Computed values

According to PET-OMat-S+D3(BJ) (machine-learned potential), CaCdCl4 (space group C2/m) has a bulk modulus B of 19 GPa. According to DFT-PBE, AuMnV2O7 (space group C2) has an electron effective mass m* of 1.07 m_e.